## trigonal WMoN2 (P-3m1), under uniaxial strain of +1% in the [0001] direction
optB88-vdW results
near-Fermi-level density of states (DOS, window half-width ≈ 0.2 eV): 0.477 states/eV per atom
⟨vF⟩: 6.917 10⁵ m/s
strain energy per atom: 1.894 meV atom⁻¹
longitudinal stress in uniaxial tension (+) or compression (−): 6.013 GPa